MnNiLu₂O₆ (space group P2₁/c, monoclinic) by r2SCAN+U and HSE06 -> static dielectric constant ε0 16.4
Cu6Zn3As4S12 (space group R3) by DFT-r2SCAN -> static dielectric constant ε0 12.2
SrSnIrO6 (space group P-31c) by r2SCAN and HSE06 -> static dielectric constant ε0 13.6
orthorhombic perovskite OsNaO₃ by r2SCAN and HSE06 -> static dielectric constant ε0 31.7
BiGeSbO₆ (space group P312, trigonal) by DFT-r2SCAN -> static dielectric constant ε0 24.6
GeAsP (space group C2, monoclinic) by r2SCAN and r2SCAN+rVV10 -> static dielectric constant ε0 9.6
In2Te2S (space group I41md) by r2SCAN and r2SCAN+rVV10 -> static dielectric constant ε0 8.7
Mg₄Te₃S (space group Pmm2, orthorhombic) by r2SCAN and r2SCAN+rVV10 -> static dielectric constant ε0 7.2
Ba₂AsF₇ (space group C2/c, monoclinic) by DFT-r2SCAN -> static dielectric constant ε0 13.1
Mo₂Cs₃Cl₉ (space group P6₃/mmc, hexagonal) by r2SCAN+U+rVV10 and HSE06 -> static dielectric constant ε0 5.3
Ca4MgSi2N6 (space group Fddd) by DFT-r2SCAN -> static dielectric constant ε0 24.9
filled skutterudite Os₄ThAs₁₂ by DFT-r2SCAN -> static dielectric constant ε0 61.7
AgBO2 (space group I-42d) by DFT-r2SCAN -> static dielectric constant ε0 11.8
α-GeTe (space group R3m) by r2SCAN and r2SCAN+rVV10 -> static dielectric constant ε0 82.5
MgCaTe₂ (space group R3̄m, rhombohedral) by r2SCAN and r2SCAN+rVV10 -> static dielectric constant ε0 14.9
TaCuAg₂Te₄ (space group P4̄2m, tetragonal) by r2SCAN and r2SCAN+rVV10 -> static dielectric constant ε0 7.9
NaAlH4 (space group I41/a) by DFT-r2SCAN -> static dielectric constant ε0 8.5
KCuO2 (space group Cmcm) by DFT-r2SCAN -> static dielectric constant ε0 6.1
potassium hexachloromolybdate(IV) (space group C2/m, monoclinic) by r2SCAN+U+rVV10 and HSE06 (remark: has imaginary modes) -> static dielectric constant ε0 6.7
BiMgSr₂Sb (space group Cmc2₁, orthorhombic) by r2SCAN and r2SCAN+rVV10 -> static dielectric constant ε0 15.4
Mo₃ThRb₂O₁₂ (space group C2/c, monoclinic) by DFT-r2SCAN -> static dielectric constant ε0 9.4
SnCuTb₃S₇ (space group P6₃, hexagonal) by DFT-r2SCAN -> static dielectric constant ε0 15.2
CrNiAgF₆ (space group P3̄1c, trigonal) by r2SCAN+U and HSE06 -> static dielectric constant ε0 5.2
InZn₂AgTe₄ (space group I4̄2m, tetragonal) by r2SCAN and r2SCAN+rVV10 -> static dielectric constant ε0 11.2